Calculated properties

PdSeS (P2_12_12_1), temperature: 900, bands: hse06, carriers: electrons, doping: 19 / strained cells' levels (r²SCAN, without spin-orbit coupling) / electrons' deformation potential: 2.5 eV
orthorhombic LaGaO3 (Pnma) / r2SCAN / lattice thermal conductivity along a at 600 K by the Boltzmann equation in r2SCAN: 2.74 W/(m K) / lattice thermal conductivity along b at 600 K by the Boltzmann equation in r2SCAN: 2.25 W/(m K) / lattice thermal conductivity along c at 600 K by the Boltzmann equation in r2SCAN: 2.90 W/(m K) / free path beyond which half of the heat is carried at 600 K by the Boltzmann equation in r2SCAN: 8.5 nm / mean lattice thermal conductivity with one isotope of each element at 600 K by the Boltzmann equation in r2SCAN: 2.64 W/(m K) / share of the heat-carrying phonons' scattering that is by four-phonon collisions at 600 K by the Boltzmann equation in r2SCAN: 15.0 %
InRhO3 (R-3) / r2SCAN / formation energy: -1.3 eV per atom
In2Ti5O12 (C2/m) / revTPSS / formation energy: -2.7 eV per atom